DFT results

crystal & space group & case & method & remark & result \\
\hline
alpha-Ga$_{2}$O$_{3}$ & No. 167 & rhenium at the gallium position & r2SCAN with HSE06 band edges & - & zero phonon line (electron capture at charge +2) 2.35 eV; relaxation energy (electron capture at charge +2) 0.89 eV; mean phonon energy (electron capture at charge +2) 78 meV; lower bound on the Huang Rhys factor (electron capture at charge +2) 11.4; classical barrier to nonradiative capture (electron capture at charge +2) 0.59 eV; emission width at 300 K (electron capture at charge +2) 0.65 eV \\
Mg$_{3}$CdTe$_{4}$ & No. 215 & zirconium at the cadmium position, ordered alloy & r2SCAN+rVV10 with HSE06 band edges & - & zero phonon line (electron capture at charge +2) 1.64 eV; relaxation energy (electron capture at charge +2) 0.26 eV; mean phonon energy (electron capture at charge +2) 26 meV; lower bound on the Huang Rhys factor (electron capture at charge +2) 10.0; classical barrier to nonradiative capture (electron capture at charge +2) 1.86 eV; emission width at 300 K (electron capture at charge +2) 0.28 eV \\
InAl7N8 & Cm & Au on In's site, an ordered alloy & DFT-HSE06 & - & zero phonon line (electron capture at charge 0) 2.53 eV; relaxation energy (electron capture at charge 0) 0.60 eV; mean phonon energy (electron capture at charge 0) 75 meV; classical barrier to nonradiative capture (electron capture at charge 0) 1.57 eV; emission peak if radiative (electron capture at charge 0) 1.94 eV; emission width at 300 K (electron capture at charge 0) 0.53 eV \\
Ga$_{3}$AlP$_{4}$ & No. 215 & chromium at the aluminum position, ordered alloy & DD-RSH-CAM & this method missed its lab check on levels & zero phonon line (electron capture at charge 0) 1.40 eV; relaxation energy (electron capture at charge 0) 0.23 eV; mean phonon energy (electron capture at charge 0) 35 meV; lower bound on the Huang Rhys factor (electron capture at charge 0) 6.6; classical barrier to nonradiative capture (electron capture at charge 0) 1.50 eV; emission peak if radiative (electron capture at charge 0) 1.17 eV \\
zinc-blende GaP & No. 216 & platinum at the gallium position & DFT-HSE06 & - & zero phonon line (electron capture at charge 0) 1.43 eV; relaxation energy (electron capture at charge 0) 0.15 eV; mean phonon energy (electron capture at charge 0) 36 meV; lower bound on the Huang Rhys factor (electron capture at charge 0) 4.2; classical barrier to nonradiative capture (electron capture at charge 0) 2.77 eV; emission peak if radiative (electron capture at charge 0) 1.29 eV \\
hexagonal GeO$_{2}$ & - & copper at the germanium position & DD-RSH-CAM & this method missed its lab check on levels & zero phonon line (electron capture at charge 0) 4.23 eV; relaxation energy (electron capture at charge 0) 1.70 eV; mean phonon energy (electron capture at charge 0) 59 meV; classical barrier to nonradiative capture (electron capture at charge 0) 0.94 eV; emission peak if radiative (electron capture at charge 0) 2.53 eV; emission width at 300 K (electron capture at charge 0) 0.83 eV \\
YAG (Y$_{3}$Al$_{5}$O$_{12}$) & No. 230 & rhenium at the aluminum position, 16a site, CN = 6 (O), d$_{avg}$ = 1.92 Å & DD-RSH-CAM & - & zero phonon line (electron capture at charge +2) 5.13 eV; relaxation energy (electron capture at charge +2) 1.23 eV; mean phonon energy (electron capture at charge +2) 98 meV; lower bound on the Huang Rhys factor (electron capture at charge +2) 12.6; classical barrier to nonradiative capture (electron capture at charge +2) 3.09 eV; emission peak if radiative (electron capture at charge +2) 3.90 eV \\
GaAl$_{3}$P$_{4}$ & No. 215 & nickel at the aluminum position, ordered alloy & r2SCAN with HSE06 band edges & this method missed its lab check on levels & zero phonon line (electron capture at charge 0) 1.31 eV; relaxation energy (electron capture at charge 0) 0.20 eV; mean phonon energy (electron capture at charge 0) 36 meV; lower bound on the Huang Rhys factor (electron capture at charge 0) 5.6; classical barrier to nonradiative capture (electron capture at charge 0) 1.52 eV; emission width at 300 K (electron capture at charge 0) 0.26 eV \\
Ge4Se3S & P-1 & Sn on Se's site, an ordered alloy, on the 2i site with 3 Ge neighbours at a mean 2.57 Å & DD-RSH-CAM & a charge may not be stable; a lower state may be missing & zero phonon line (hole capture at charge -1) 0.82 eV; relaxation energy (hole capture at charge -1) 0.19 eV; mean phonon energy (hole capture at charge -1) 16 meV; lower bound on the Huang Rhys factor (hole capture at charge -1) 11.7; classical barrier to nonradiative capture (hole capture at charge -1) 0.52 eV; emission peak if radiative (hole capture at charge -1) 0.63 eV \\
ZnInGaO$_{4}$ & No. 160 & iridium at the zinc position & DD-RSH-CAM & - & zero phonon line (hole capture at charge +2) 2.25 eV; relaxation energy (hole capture at charge +2) 1.31 eV; mean phonon energy (hole capture at charge +2) 68 meV; lower bound on the Huang Rhys factor (hole capture at charge +2) 19.1; classical barrier to nonradiative capture (hole capture at charge +2) 0.17 eV; emission peak if radiative (hole capture at charge +2) 0.94 eV \\
GaAl$_{7}$N$_{8}$ & No. 8 & lead at the aluminum position, ordered alloy, Wyckoff position 2a, coordinated by 4 N at an average distance of 1.90 Å & DD-RSH-CAM & a charge may not be stable; this method missed its lab check on levels & zero phonon line (hole capture at charge 0) 4.01 eV; relaxation energy (hole capture at charge 0) 0.90 eV; mean phonon energy (hole capture at charge 0) 75 meV; lower bound on the Huang Rhys factor (hole capture at charge 0) 12.0; classical barrier to nonradiative capture (hole capture at charge 0) 2.71 eV; emission peak if radiative (hole capture at charge 0) 3.11 eV \\
zinc-blende CdTe & No. 216 & titanium at the cadmium position & DFT-HSE06 & this method missed its lab check on levels & zero phonon line (electron capture at charge +1) 0.87 eV; relaxation energy (electron capture at charge +1) 0.22 eV; mean phonon energy (electron capture at charge +1) 17 meV; lower bound on the Huang Rhys factor (electron capture at charge +1) 12.7; classical barrier to nonradiative capture (electron capture at charge +1) 0.49 eV; emission peak if radiative (electron capture at charge +1) 0.65 eV \\
luzonite Ga3AlAs4 & P-43m & W on Ga's site, an ordered alloy & DFT-HSE06 & - & zero phonon line (hole capture at charge 0) 0.98 eV; relaxation energy (hole capture at charge 0) 0.09 eV; emission peak if radiative (hole capture at charge 0) 0.90 eV; emission width at 300 K (hole capture at charge 0) 0.16 eV \\
cubic BAs & - & manganese at the boron position & DFT-HSE06 & this method missed its lab check on levels & zero phonon line (electron capture at charge 0) 1.12 eV; relaxation energy (electron capture at charge 0) 0.14 eV; mean phonon energy (electron capture at charge 0) 66 meV; lower bound on the Huang Rhys factor (electron capture at charge 0) 2.1; classical barrier to nonradiative capture (electron capture at charge 0) 1.77 eV; emission peak if radiative (electron capture at charge 0) 0.99 eV \\
Ge$_{4}$SeS$_{3}$ & No. 2 & bismuth at the selenium position, ordered alloy & r2SCAN+rVV10 with HSE06 band edges & this method missed its lab check on levels & zero phonon line (electron capture at charge 0) 1.06 eV; relaxation energy (electron capture at charge 0) 0.24 eV; mean phonon energy (electron capture at charge 0) 17 meV; lower bound on the Huang Rhys factor (electron capture at charge 0) 14.3; classical barrier to nonradiative capture (electron capture at charge 0) 0.68 eV; emission width at 300 K (electron capture at charge 0) 0.27 eV \\
MgZn$_{3}$Se$_{4}$ & No. 215 & phosphorus at the zinc position, ordered alloy & DD-RSH-CAM & - & zero phonon line (hole capture at charge 0) 2.02 eV; relaxation energy (hole capture at charge 0) 1.01 eV; mean phonon energy (hole capture at charge 0) 21 meV; lower bound on the Huang Rhys factor (hole capture at charge 0) 47.6; classical barrier to nonradiative capture (hole capture at charge 0) 0.25 eV; emission peak if radiative (hole capture at charge 0) 1.01 eV \\